Sn7Si in No. 160 (+1.5% biaxial strain in the (11-20) plane) was studied in DFT (PBEsol), where its average DOS within approximately ±0.2 eV of the Fermi level equals 0.089 states/eV per atom, its strain-induced change in total energy equals 3.836 meV atom⁻¹ and its avg. in-plane stress (+ = tension) equals 1.229 GPa. Within DFT (PBEsol), V5Cr in No. 123 (on the lattice of Ta5Cr) (remark: doubtful) is found to have an average DOS within approximately ±0.2 eV of the Fermi level of 1.985 states/eV per atom, a maximum site-projected spin moment of 1.350 Bohr magnetons and a spin polarization around the Fermi energy of -20.92 %. Zr3W in Immm (on the lattice of Ta3W) was studied in HSEsol+SOC, where its average DOS within approximately ±0.2 eV of the Fermi level equals 0.907 states/eV per atom and its mean magnitude of the group velocity on the Fermi surface equals 4.627 10⁵ m/s. FePt2Ni in No. 123 (+0.5% biaxial strain in the (001) plane) was studied in HSE06 hybrid DFT, where its average DOS within approximately ±0.2 eV of the Fermi level equals 0.244 states/eV per atom, its spin polarization around the Fermi energy equals -37.65 %, its maximum site-projected spin moment equals 3.757 Bohr magnetons, its strain-induced change in total energy equals 0.684 meV atom⁻¹ and its avg. in-plane stress (+ = tension) equals 1.571 GPa. Within HSE06 hybrid DFT, CuGePTe in No. 160 is found to have an average DOS within approximately ±0.2 eV of the Fermi level of 0.209 states/eV per atom and a mean magnitude of the group velocity on the Fermi surface of 4.427 10⁵ m/s. Within vdW-DF2, Sn2Ge4SiC in No. 42 (+2.4% uniaxial strain along [001]) is found to have an average DOS within approximately ±0.2 eV of the Fermi level of 0.123 states/eV per atom, a strain-induced change in total energy of 2.886 meV atom⁻¹ and a uniaxial stress (tension positive) of 1.602 GPa. Within optB88-vdW, HfVWSi6 in No. 42 is found to have an average DOS within approximately ±0.2 eV of the Fermi level of 0.248 states/eV per atom. CuGeNS in No. 186 was studied in BEEF-vdW, where its average DOS within approximately ±0.2 eV of the Fermi level equals 0.150 states/eV per atom. RuZn2Al6 in No. 189 was studied in r2SCAN+SOC, where its average DOS within approximately ±0.2 eV of the Fermi level equals 0.355 states/eV per atom. MgCuIn in No. 216 was studied in DFT-LDA, where its average DOS within approximately ±0.2 eV of the Fermi level equals 0.383 states/eV per atom, its mean magnitude of the group velocity on the Fermi surface equals 10.96 10⁵ m/s, its Hill shear modulus equals 28.67 GPa, its isotropic Young's modulus in the Voigt–Reuss–Hill (VRH) scheme equals 75.86 GPa, its elastic stiffness c11 equals 114.6 GPa and its elastic stiffness c12 equals 49.89 GPa. Within revTPSS, rutile-type iridium oxide (-2% uniaxial strain along [100]) is found to have an average DOS within approximately ±0.2 eV of the Fermi level of 0.500 states/eV per atom, a strain-induced change in total energy of 1.154 meV atom⁻¹ and a uniaxial stress (tension positive) of -1.583 GPa. Within HSE06 hybrid DFT, MoRhNi in No. 194 is found to have an average DOS within approximately ±0.2 eV of the Fermi level of 0.532 states/eV per atom, a spin polarization around the Fermi energy of 20.76 % and a maximum site-projected spin moment of 0.666 Bohr magnetons. TiMo2N in No. 129 was studied in DFT (PBEsol), where its average DOS within approximately ±0.2 eV of the Fermi level equals 0.597 states/eV per atom, its Hill shear modulus equals 126.6 GPa, its isotropic Young's modulus in the Voigt–Reuss–Hill (VRH) scheme equals 327.2 GPa, its elastic stiffness c11 equals 449.3 GPa, its elastic stiffness c12 equals 126.2 GPa and its elastic stiffness c13 equals 180.9 GPa. Within r2SCAN meta-GGA, Au3GaAlSb5 in No. 160 is found to have an average DOS within approximately ±0.2 eV of the Fermi level of 0.498 states/eV per atom. Ni2AgGa2 in No. 164 (on the lattice of Pt2AgGa2) was studied in HSE06 hybrid DFT, where its average DOS within approximately ±0.2 eV of the Fermi level equals 0.385 states/eV per atom. Within r2SCAN meta-GGA, Ti3CuAl2 in P3m1 is found to have an average DOS within approximately ±0.2 eV of the Fermi level of 0.956 states/eV per atom, an elastic stiffness c11 of 96.28 GPa, an elastic stiffness c12 of 138.7 GPa, an elastic stiffness c13 of 81.04 GPa, an elastic stiffness c33 of 222.6 GPa and an elastic stiffness c44 of 42.89 GPa.